Formula	Space group	Method	Remark	B_0 [GPa]
InSnCrF6	P3	r2SCAN+rVV10	doubtful	25
La2MnZnN	P4/mmm	PET-OMat-S (machine-learned potential)	-	79